Simulation summary

* HfPt7 (space group No. 225): HSE06 volume 15.6 Å³/atom
* Cu2HgSnSTe3 (space group Cm), at 4.5 GPa: PET-OMat-S (machine-learned potential) (remark: without LO-TO splitting) highest zone-center phonon frequency 310 cm-1
* Nb2VMo (space group No. 225): GW (G0W0@PBEsol) theoretical band gap 0.00 eV
* Zr2Ti3VC6 (space group No. 123): PBEsol lowest optical phonon at the zone centre (negative if imaginary) 119.9 cm⁻¹
* magnesium orthovanadate (space group No. 64), +1% biaxial strain in the (001) plane: HSE06 volume 11.1 Å³/atom
* PbHg3Te4 (space group No. 215): WC volume 37.8 Å³/atom
* CrCo5 (space group No. 123): MACE-MPA-0 (machine-learned potential) shear modulus (Hill average) 102.1 GPa, Young's modulus (Hill average) 263.8 GPa, elastic constant C11 375.6 GPa, elastic constant C12 94.78 GPa, elastic constant C13 165.3 GPa, elastic constant C33 296.8 GPa
* Cu2CdGeS2Se2 (space group No. 42), -1.2% biaxial strain in the (001) plane: r2SCAN energy relative to the unstrained cell 1.581 meV/atom, mean in-plane stress, positive in tension -1.000 GPa
* Y2Ge (space group No. 166): HSE06 volume 30.6 Å³/atom
* Y6Ge3Se2S (space group No. 12), +0.75% biaxial strain in the (001) plane: PBEsol volume 23.7 Å³/atom
* Ni2CuIn (space group No. 139): r2SCAN phonon-limited resistivity at 300 K 4.6 μΩ cm
* Sr2SeH2 (space group I4/mmm), +6.75% shear strain between [110] and [001]: r2SCAN energy relative to the unstrained cell 5.229 meV/atom, shear stress 1.274 GPa
* La2ScInO6 (space group No. 148): CAM-B3LYP theoretical smallest direct gap 9.367 eV
* ScIrGa2 (space group No. 63): r2SCAN longest distance from Ir to its first shell of neighbours 2.942 Å
* Sn2GaO (space group R3m): PBEsol (remark: without LO-TO splitting) highest zone-center phonon frequency 361 cm-1
* HfZr3O8 (space group No. 1): vdW-DF (remark: doubtful) hole mass (harmonic mean over directions) 2.551 m_e